Q: What does r²SCAN give for ZnSiSb2 [Pna21]?
A: The hole mass (harmonic mean over directions) is 0.146 m_e.

Task: estimate the PET-MAD-S 1.6 (machine-learned potential) result for RhCu5 [Cmmm] (+3.6% shear strain between [100] and [001]).
Answer: energy relative to the unstrained cell 4.423 meV/atom and shear stress 3.377 GPa

Q: What does MACE-MPA-0 (machine-learned potential) give for O6 Pb3 Si1 [R-3, No. 148]?
A: The formation energy is -1.50 eV/atom.

Q: What does HSE06 give for Mn2 Ni3 Y1 [P6/mmm, No. 191]?
A: The formation energy is -0.30 eV/atom.

Task: estimate the r²SCAN result for Al1 Ga3 N1 Sb3 [Pmm2, No. 25].
Answer: density of states within about 0.4 eV of the Fermi level 0.109 states/eV per atom

Task: estimate the SCAN+rVV10 result for Ga1 Hf1 Mg1 Zn1 [Pmmm, No. 47] (in the MgTiZnGa lattice).
Answer: density of states within about 0.2 eV of the Fermi level 0.299 states/eV per atom and mean Fermi velocity 6.753 10⁵ m/s

Task: estimate the LDA result for Ga1 H6 Pb1 Tl1 [P3m1, No. 156].
Answer: volume 12.5 Å³/atom

Task: estimate the r²SCAN result for Al8 Y1 Zr3 [R3m, No. 160].
Answer: formation energy -0.59 eV/atom

Task: estimate the r²SCAN result for O4 Sn1 Zr1 [I-4m2, No. 119] (biaxially strained by +2.4% in the (001) plane).
Answer: volume 14.4 Å³/atom

Task: estimate the PBEsol result for Cs3RbLi2P2 [Pm] (remark: doubtful).
Answer: hole mass (harmonic mean over directions) 1.516 m_e

Q: What does r2SCAN+D3(BJ) give for Br1 Ga2 I1 S2 [Pmm2, No. 25]?
A: The density is 4.546 g/cm³, the mean distance to the nearest neighbour is 2.496 Å, the lattice constant a is 3.623 Å, the lattice constant b is 4.981 Å, the lattice constant c is 8.305 Å and the mean distance from the Ga site to its 6 nearest neighbours is 2.525 Å.

Task: estimate the r²SCAN result for Cu2 Ni1 Pt1 [I4/mmm, No. 139].
Answer: resistivity times mean free path, ρλ (along c) 9.939 10⁻¹⁶ Ω m² and energy relative to the P4/mmm structure 5.10 meV/atom